Simulation summary

Crystal; Case; Functional; Remark; Activation barrier (from the adsorbed state) [eV]; Transition-state energy (relative to the separated reactants) [eV]; Reverse barrier [eV]
OH-functionalized amorphous SiO₂ at 4.1 OH/nm²; "etch step (*O)2SiCl2 + HCl(g) → (*O)SiCl3 + *OH (HCl breaking the Si-O back bond; once the site has reacted with 1 HCl), at the Si that starts bonded to O at 1.60, O at 1.61, Cl at 2.03 and Cl at 2.04 Å, whose 1.61 Å bond breaks, 1.45 nm² cell"; HSE06-D3(BJ)//r2SCAN+rVV10 with a CCSD(T) cluster correction; "r2SCAN+rVV10 missed its lab check on barriers; one patch of a glass that a learned potential made; one site of one small amorphous model; the surface is metastable, as it has a lower form"; 1.69; 1.28; 1.28